Computed values

At the rev-vdW-DF2 level, the BHCl adsorbate on Ni(111) shows a minimum bond length from adsorbed-species boron to surface nickel of 1.96 angstrom, a minimum bond length from adsorbed-species hydrogen to surface nickel of 1.55 angstrom, an intra-adsorbate B–H bond length of 1.39 angstrom and an intra-adsorbate B–Cl bond length of 1.76 angstrom.